Computed values

gas-phase ion-pair formation e⁻ + TiCl3(NHtBu) → TiCl2(NHtBu)⁺ (rearranged) + Cl⁻ + e⁻
functional: ωB97M-V//ωB97X-D3(BJ)
remark: not checked against measurements
thermochemical onset at 0 K: 7.90 eV